When the reaction O-H* + Ti(OiPr)4 → O-Ti(OiPr)3* + iPrOH (first ligand exchange) on hydroxylated monoclinic HfO2(001) with 7.6×10¹⁴ cm⁻² bridging OH groups (1.06 nm² slab cell) is calculated with ωB97M-V//r2SCAN+rVV10 (remark: not checked against measurements), the E_ads before reaction (negative = bound) is -2.67 eV, the reaction energy with both reactants and products at infinite separation is -2.21 eV, the energy of the separated products relative to the separated reactants, at the best site found is -2.61 eV, the ΔE_rxn from the separated reactants to the adsorbed products, prior to desorption is -2.91 eV and the desorption energy E_des (gaseous product) is 0.71 eV. When the aqueous equilibrium [Cu(H2O)4]⁺ + C5HF6O2⁻ ⇌ [Cu(C5HF6O2)(H2O)2] + 2 H2O (ligand, in any protonation state: hexafluoroacetylacetonate) is calculated with LC-ωPBE-D3(BJ)/SMD//B3LYP-D4 with no outer waters (remark: the same calculation in ωB97M-V/SMD missed its lab check; the method's mean absolute error on like measurements is 8.8 log units), the log10 of the association constant at 25 °C is 4.8. When the surface reaction TiI4(ads) + AlI2(ads) → AlI3(ads) + TiI3(ads) on Al-terminated Al3Ti(110) is calculated with r2SCAN+rVV10//rev-vdW-DF2 (remark: the same calculation in rev-vdW-DF2 missed its lab check; may include the slab's own magnetism; close to its periodic image, so may depend on the cell's size; further bonds break past the saddle), the activation barrier from reactants adsorbed at infinite separation is 0.28 eV. We ran optB88-vdW//rev-vdW-DF2 on the surface step CH3CH2CH2C(ads) → CH3CH2CHC(ads) + H(ads) on CsCl-structured RuSi(110) with mixed Ru/Si termination (remark: not checked against measurements) and found that its ΔE of reaction with adsorbates at infinite separation is -0.04 eV. When gas-phase P(NH2)2 fragmentation yielding P(NH2) and NH2 is calculated with ωB97M-V//ωB97X-D3(BJ) (remark: not checked against measurements; a ground state's spin is unsure), the bond dissociation energy at 0 K is 3.39 eV. We ran RPBE + Boltzmann transport on LaPd (space group Cmcm) (remark: the same calculation in r2SCAN missed its lab check) and found that its ρph along the a axis at 373 K is 27.3 μΩ-cm, its phonon-limited electrical resistivity along b at 373 K is 33.9 μΩ-cm, its ρph along the c axis at 373 K is 19.6 μΩ-cm and its orientationally averaged phonon-limited resistivity at 373 K is 25.6 μΩ-cm. We ran PBEsol on Ni4ZrP2 (space group P4_2/mnm) (r2SCAN-optimized geometry) and found that its mean Fermi velocity vF is 2.54 ×10⁵ m/s. When the gas-phase reaction Sn(OiPr)4 + H2O → Sn(OH)(OiPr)3 + iPrOH is calculated with PBE0-D3(BJ), the magnitude of the imaginary frequency at the transition state is 960 cm⁻¹, the breaking O-H bond length in the transition state is 1.243 Å, the breaking Sn-O bond length in the transition state is 2.122 Å, the length of the incipient O-H bond at the first-order saddle point is 1.185 Å and the length of the incipient Sn-O bond at the first-order saddle point is 2.157 Å. When the reaction H* + H* → H2(g) (recombinative desorption) at neighbouring atoms of two dimers in one row (Si-H and Si-H) on otherwise clean Si(001)-2×1, with one Sb atom in the nearest like top site that isn't bonded to the site (2.36 nm² cell) is calculated with RPBE//r2SCAN+rVV10 (remark: not checked against measurements; a bare dimer is flat rather than buckled in some state), the reaction energy to the separated products is 1.45 eV and the energy of reaction to the adsorbed products (desorption not included) is 1.95 eV. When aqueous-phase Si–C scission by OH⁻ in the SiF3-CH2SiH3 cluster model of SiC or SiCO (associative pathway, 3 additional explicit waters, etchant concentration 1 mol/L) is calculated with DLPNO-CCSD(T)/CBS//B3LYP-D4 plus ωB97M-V/SMD solvation (remark: this method missed its lab check), the Gibbs free energy of activation ΔG‡ at 25 °C for the greatest climb from the reactants or any previously reached minimum is 145.6 kJ mol⁻¹ and the log10 of the Eyring rate constant per bond (s⁻¹) at 25 °C and 1 M etchant is -12.7. We ran HSE06 ΔSCF on r2SCAN+rVV10 geometries on a surface Al atom (bonded to F and 4 O, and to N of the adsorbate; 1.7 Å below the adsorbate-free surface's top heavy atom) beside intact adsorbed HNMe2 on amorphous Al2O3 bearing 7.2 fluorine atoms per square nanometer (coverage 0.90 × 10¹⁴ cm⁻²) (remark: its lab check passed, but had no case like this; one small patch, and a learned potential made the glass; the surface is metastable, as it has a lower form; its calibration, in a metal, may not carry over) and found that its EB(Al 2p3/2) (adsorbate-free surface E_vac = 0, calibrated to one experimental line) is 81.58 eV. We ran rev-vdW-DF2 on the band of the symmetric N-H stretch of NH2 bonded to Si (the lower in wavenumber of 2 such; one mode per cell) at the reacting site after the step N-H* + MoO2Cl2 → N-MoO2Cl* + HCl on NH2/H-terminated Si(100)-(2×1) (one of each per dimer, all NH2 on the same side of the dimer row) (lateral cell size 1.2 nm²) (remark: the product may have lower forms) and found that its average length of the bonds undergoing the stretching vibration is 1.026 Å.